{"formula": "Pd2BiTe", "sg": "P-6m2", "xc": "r2SCAN+rVV10", "magnetic moment [μB per atom]": 0.00}
{"formula": "HfIrSn", "sg": "P-62m, no. 189", "xc": "r2SCAN meta-GGA", "spin polarisation of the current, negative for the minority spin [%]": 0.00, "lowest plasma frequency of any direction [eV]": 0.84, "highest plasma frequency of any direction [eV]": 5.00, "resistivity times mean free path [10⁻¹⁶ Ω m²]": 36.5, "resistivity times mean free path, along the best axis [10⁻¹⁶ Ω m²]": 13.3, "resistivity times mean free path, along the worst axis [10⁻¹⁶ Ω m²]": 297.3}